PET-OMat-S (machine-learned potential) predicts that Sc3S4 in C2/m (-0.75% biaxial strain in the (010) plane) has an elastic strain energy of 1.042 meV per atom and a mean in-plane stress (negative in compression) of -1.102 GPa. r2SCAN+D3(BJ) gives Pt2TiS3Se3 in P3m1 (under biaxial strain of +1.6% in the (0001) plane) an elastic strain energy of 5.537 meV per atom and a mean in-plane stress (negative in compression) of 2.700 GPa. GFN1-xTB (tight binding) predicts that Pd8Te in I4/mmm (uniaxial [110] strain of +1.5%) has an elastic strain energy of 0.022 meV per atom and a uniaxial stress σ (positive in tension) of 0.167 GPa. MACE-MPA-0 (machine-learned potential) predicts that Mn4N in Pm-3m (uniaxial [111] strain of +0.8%) has an elastic strain energy of 0.484 meV per atom and a uniaxial stress σ (positive in tension) of 1.858 GPa.